Calculated properties

| compound | symmetry | case | theory | remark | result |
|---|---|---|---|---|---|
| InGaZnO4 | P2/m | Ga on Zn's site next to a vacancy of O, with its cations ordered, on the O site with 2 Ga + 2 Zn neighbours at a mean 1.99 Å, net spin 1 μB at charge +2 and 0 μB at charge +1, in a metastable form at charge +2 | HISS + one-dimensional multiphonon theory with HSE06 coupling | one charge is never the lowest (negative U); the pair isn't bound at some charges; depends on where the coupling is taken; such values missed their lab check badly, and real capture can be far faster | direct multiphonon capture cross-section at 300 K (hole capture at charge +1) 7.4e-21 cm² |
| beta-Si3N4 | P63/m | interstitial Ti, net spin 2 μB at charge 0 and 1 μB at charge -1, in a metastable form at charge 0 | r²SCAN + one-dimensional multiphonon theory with HSE06 coupling | one charge is never the lowest (negative U); depends on where the coupling is taken; such values missed their lab check badly, and real capture can be far faster | direct multiphonon capture cross-section at 300 K (electron capture at charge 0) 1.1e-18 cm² |
| monoclinic HfO2 | P21/c | interstitial Ir, net spin 1 μB at charge 0 and 0 μB at charge -1, in a metastable form at charge 0 | r²SCAN + one-dimensional multiphonon theory with HSE06 coupling | one charge is never the lowest (negative U); the carrier changes its orbital on the way; the host also self-traps holes; from an extrapolated curve; other routes probably dominate; such values missed their lab check badly, and real capture can be far faster | direct multiphonon capture cross-section at 300 K (hole capture at charge -1) 4.1e-20 cm² |
| beta-Ga2O3 | C2/m | vacancy of O next to interstitial H, on the O site with 3 Ga neighbours at a mean 1.91 Å, net spin 1 μB at charge +2 and 0 μB at charge +1, in a metastable form at charge +1 | DD-r²SCAN + one-dimensional multiphonon theory with HSE06 coupling | one charge is never the lowest (negative U); the pair isn't bound at some charges; from an extrapolated curve; near or past the s-wave limit, so it only shows fast capture; such values missed their lab check badly, and real capture can be far faster | direct multiphonon capture cross-section at 300 K (electron capture at charge +2) 4.2e-16 cm² |